DFT results

According to HSE06 hybrid DFT, a (1 1 0)-oriented AuBi surface (space group Fm-3m) (slab thickness = 18.6 Å) (remark: doubtful: it includes the strain energy of another functional's geometry) has a surface energy of 0.48 J/m².
At the DFT (PBEsol) level, a (1 0 0)-oriented BaLaAu4 surface (space group I-4m2) (slab thickness = 8.4 Å) shows a surface energy of 0.83 J/m².
At the DFT (PBEsol) level, the (100) surface of RuCo4Ni2 (space group I4mm) (6.3 Å film) (remark: doubtful: the cells may differ in a second way, such as a distortion that only some of them made, so their differences needn't come from the stated change) shows a surface energy of 2.87 J/m².
At the Stillinger-Weber (force field) level, the (010) surface of CdZnS2 (space group Pmc21) (6.9 Å film) shows a surface energy of 0.84 J/m².